DFT results

monoclinic C₁₄H₂₀Br₂O₂ (space group No. 14) by r2SCAN+rVV10 => C 2p PDOS per atom integrated over occupied states 2.9, occupied C 2p band centre relative to the VBM -5.20 eV, H 1s PDOS per atom integrated over occupied states 0.7, occupied H 1s band centre relative to the VBM -5.38 eV, O 2p PDOS per atom integrated over occupied states 4.3, occupied O 2p band centre relative to the VBM -5.09 eV
monoclinic Sn₂(OH)₂Cl₆·5H₂O (space group No. 15) by r2SCAN+rVV10 => H 1s PDOS per atom integrated over occupied states 0.4, occupied H 1s band centre relative to the VBM -6.69 eV, Cl 3p PDOS per atom integrated over occupied states 5.5, occupied Cl 3p band centre relative to the VBM -0.91 eV
monoclinic Ag₂Bi₂PdO₆ (space group No. 12) by r²SCAN => Ag 4d PDOS per atom integrated over occupied states 9.7, occupied Ag 4d band centre relative to the VBM -2.92 eV, Bi 6s PDOS per atom integrated over occupied states 1.8, occupied Bi 6s band centre relative to the VBM -9.15 eV, Bi 6p PDOS per atom integrated over occupied states 1.3, occupied Bi 6p band centre relative to the VBM -4.28 eV
cubic perovskite BaGeO3 (space group Pm-3m) by r²SCAN => O 2p PDOS per atom integrated over occupied states 5.2, normalized first moment of the occupied O 2p projected density of states about E_F -2.05 eV
orthorhombic BaZnIn₄ (space group No. 63) by r²SCAN => In 5p PDOS per atom integrated over occupied states 2.2, normalized first moment of the occupied In 5p projected density of states about E_F -2.84 eV
rhombohedral Ca₃CoScO₆ (space group No. 167) by r2SCAN+U => Co 3d PDOS per atom integrated over occupied states 7.2, occupied Co 3d band centre relative to the VBM -2.06 eV, Sc 3d PDOS per atom integrated over occupied states 1.3, occupied Sc 3d band centre relative to the VBM -2.69 eV, O 2p PDOS per atom integrated over occupied states 5.2, occupied O 2p band centre relative to the VBM -2.30 eV
β-UO₂(SO₄) (space group No. 14) by r²SCAN => U 6d PDOS per atom integrated over occupied states 1.7, occupied U 6d band centre relative to the VBM -3.76 eV, U 5f PDOS per atom integrated over occupied states 2.6, occupied U 5f band centre relative to the VBM -1.82 eV, S 3p PDOS per atom integrated over occupied states 1.2, occupied S 3p band centre relative to the VBM -6.17 eV
LuCrO3 (space group Pnma) by r2SCAN+U => Lu 5d PDOS per atom integrated over occupied states 1.2, occupied Lu 5d band centre relative to the VBM -3.90 eV, Lu 4f PDOS per atom integrated over occupied states 14, occupied Lu 4f band centre relative to the VBM -2.76 eV, Cr 3d PDOS per atom integrated over occupied states 4.1, occupied Cr 3d band centre relative to the VBM -2.28 eV